First-principles data

Task: estimate the r²SCAN+rVV10 result for cubic TaN(100) covered by bcc Cs(100).
Answer: ideal work of separation 0.594 J/m², minimum distance across the interface d_min 3.03 angstrom and work function difference (film minus the substrate) -0.997 eV

Q: What does r²SCAN+rVV10 with HSE06 band edges give for F-43m CdS(110) on Pnma GeS(001)?
A: The barrier height for holes going from the film to the substrate is -1.42 eV and the barrier height for electrons going from the substrate to the film is -1.00 eV.

Q: What does r²SCAN+rVV10 give for cubic HfO₂(111) covered by monoclinic V₂O₅(001)?
A: The ideal work of separation is 0.469 J/m², the minimum distance across the interface d_min is 2.30 angstrom and the interfacial dipole shift is 0.115 eV.

Q: What does r²SCAN give for Li dissolved in Cu?
A: The d(SFE)/dc is -1.20 mJ/m² per at.%, the γSF of the pure metal is 51.1 mJ/m² and the change in crystal volume due to one solute atom is 0.374 Å³.

Q: What does r²SCAN+rVV10 give for cubic LaAlO₃(110) covered by trigonal Ti₆O(101̄0) (remark: this method failed a lab check: work of separation)?
A: The ideal work of separation is 2.19 J/m².

Task: estimate the r²SCAN+rVV10 result for cubic InP(110) covered by rhombohedral KErS₂(101̄4).
Answer: ideal work of separation 0.588 J/m², minimum distance across the interface d_min 2.65 angstrom and interfacial dipole shift -1.08 eV

Task: estimate the r²SCAN+rVV10 with HSE06 band edges result for a cubic PbSe(100)/h-YInO₃(101̄0) junction.
Answer: barrier height for holes going from the film to the substrate 2.70 eV and barrier height for electrons going from the substrate to the film -0.564 eV

Task: estimate the r²SCAN+rVV10 result for a vertical CF/PdS₂ heterostructure of monolayers.
Answer: interlayer adhesion energy 12.9 meV/Å^2, interlayer distance 2.92 angstrom and dipole-induced potential step at the interface -0.0511 eV